DFT results

With DFT (r2SCAN), we obtain for TiHfLaLiO6 (F-43m) (P = 2.5 GPa) (remark: doubtful) a directionally averaged hole effective mass (harmonic mean) of 1.410 m₀.
With revTPSS, we obtain for Ti2LaKO6 (Amm2) (shear strain of +3.38% between the [100] and [001] directions) (remark: doubtful) a directionally averaged hole effective mass (harmonic mean) of 1.259 m₀.
Calculations on Zr2GeSiO8 (Imm2) with DFT (r2SCAN) yield a directionally averaged hole effective mass (harmonic mean) of 1.750 m₀.
Calculations on ZnLu2O4 (I4/mmm) with revPBE+D3(BJ) yield a directionally averaged hole effective mass (harmonic mean) of 0.699 m₀.
Calculations on elpasolite LaLiCs2Cl6 (Fm-3m) with DFT (PBEsol) (remark: doubtful) yield a directionally averaged hole effective mass (harmonic mean) of 1.770 m₀.
Calculations on GeSi2N4 (R3m) with DFT-LDA yield a directionally averaged hole effective mass (harmonic mean) of 0.871 m₀.
Calculations on Al3As2Sb (I-4m2) (+1.5% axial strain in the [001] direction) with DFT (PBE) yield a directionally averaged hole effective mass (harmonic mean) of 0.193 m₀, an E_strained − E_unstrained of 1.131 meV per atom and an axial stress under uniaxial loading (tensile positive) of 0.987 GPa.
With DFT (PBE), we obtain for SnGeSi2O8 (R3m) (remark: doubtful) a directionally averaged hole effective mass (harmonic mean) of 2.444 m₀.
With LDA+SOC, we obtain for half-Heusler FeTaSb (F-43m) (+1.5% axial strain in the [110] direction) (remark: doubtful) a directionally averaged hole effective mass (harmonic mean) of 0.991 m₀.
Calculations on WNa2O4 (Cmcm) with optB88-vdW yield a directionally averaged hole effective mass (harmonic mean) of 4.029 m₀.
With DFT (PBEsol), we obtain for AlGa4As5 (Imm2) (-1.5% axial strain in the [100] direction) a directionally averaged hole effective mass (harmonic mean) of 0.100 m₀, an E_strained − E_unstrained of 1.820 meV per atom and an axial stress under uniaxial loading (tensile positive) of -1.695 GPa.
Calculations on Al2Sc2InN5 (C2/m) with DFT-LDA yield a directionally averaged hole effective mass (harmonic mean) of 0.534 m₀.
With vdW-DF-cx, we obtain for TaBiPb2O6 (Pmm2) (remark: doubtful) a directionally averaged hole effective mass (harmonic mean) of 1.323 m₀.
With TPSS, we obtain for Ca2HfPbO6 (P4/mmm) (remark: doubtful) a directionally averaged hole effective mass (harmonic mean) of 0.663 m₀.
With LDA (VWN), we obtain for SnHf2O6 (P-3m1) a directionally averaged hole effective mass (harmonic mean) of 0.959 m₀.
Calculations on Cr2Ag6O8BrCl (P4mm) with DFT-LDA (remark: doubtful) yield a directionally averaged hole effective mass (harmonic mean) of 0.979 m₀.
Calculations on Au7LiO4 (C2/m) with DFT (PBE) yield a directionally averaged hole effective mass (harmonic mean) of 0.325 m₀.
With DFT (r2SCAN), we obtain for NbTaLi2O6 (Fm-3m) (P = 5 GPa) (remark: doubtful) a directionally averaged hole effective mass (harmonic mean) of 1.582 m₀.
Calculations on Pb2SnZr3O9 (P-3m1) (on the lattice of Pb2SnTi3O9) with DFT (r2SCAN) yield a directionally averaged hole effective mass (harmonic mean) of 0.404 m₀.
With DFT (PBE), we obtain for Ta2LiKO6 (R3m) (remark: doubtful) a directionally averaged hole effective mass (harmonic mean) of 2.224 m₀.
With DFT (PBE), we obtain for chalcopyrite ZnSiAs2 ((100) biaxial strain, ε = -2%) a directionally averaged hole effective mass (harmonic mean) of 0.158 m₀.
Calculations on Al4ScBN6 (P3m1) with AM05 yield a directionally averaged hole effective mass (harmonic mean) of 1.069 m₀.
With GLLB-SC, we obtain for AlB2N3 (Cmc2_1) (P = 8 GPa) a directionally averaged hole effective mass (harmonic mean) of 1.163 m₀.
Calculations on matlockite-type BaFCl with DFT (PBE) yield a directionally averaged hole effective mass (harmonic mean) of 1.698 m₀.